| Formula | Space group | Case | Functional | Theoretical Eg [eV] |
|---|---|---|---|---|
| Nb4Mn | I4/m, No. 87 | biaxially strained by +1% in the (001) plane | HSE06 | 0.00 |